First-principles data

1. TaNiAl2 (space group P4/mmm, #123), (110) slab, film 4.0 angstroms in thickness: PBEsol density of states within about 0.2 eV of the Fermi level 0.531 states/eV per atom
2. Mn2CrGeN (space group I4/mcm, #140), (100) slab, film 5.2 angstroms in thickness: HSE06 density of states within about 0.2 eV of the Fermi level 0.269 states/eV per atom, spin polarisation near the Fermi level -33.34 %, largest spin moment on one atom 3.480 μB
3. FeCo2Ga (space group Fm-3m, #225): r²SCAN density of states within about 0.2 eV of the Fermi level 0.399 states/eV per atom, mean Fermi velocity 4.906 10⁵ m/s, spin polarisation near the Fermi level -7.75 %, largest spin moment on one atom 2.961 μB
4. Zr2NiAsP (space group P6_3/mmc, #194), (11-20) slab, film 7.6 angstroms in thickness: BEEF-vdW density of states within about 0.2 eV of the Fermi level 0.678 states/eV per atom
5. ScMnRuSi2 (space group I-4m2), (100) surface, 7.7 Å film: PBEsol density of states within about 0.2 eV of the Fermi level 0.544 states/eV per atom, spin polarisation near the Fermi level -26.35 %, largest spin moment on one atom 3.164 μB
6. La3AuZn2 (space group P4/mmm, #123), (110) slab, film 7.9 angstroms in thickness: PBEsol (remark: doubtful) density of states within about 0.2 eV of the Fermi level 1.110 states/eV per atom
7. Sc4TiSb5, film with its surfaces parallel to the (001) planes, thickness ≈ 14 Å, indexed as {100} in the underlying cubic cell, La substituted for the outermost Sc: WC density of states within about 0.2 eV of the Fermi level 0.450 states/eV per atom
8. Ta3MoN4 (space group P2/m): r²SCAN density of states within about 0.2 eV of the Fermi level 0.353 states/eV per atom, shear modulus (Hill average) 206.2 GPa, Young's modulus (Hill average) 517.6 GPa, Poisson's ratio (Hill average) 0.255, longitudinal speed of sound in a polycrystal 6.773 km/s, transverse speed of sound in a polycrystal 3.884 km/s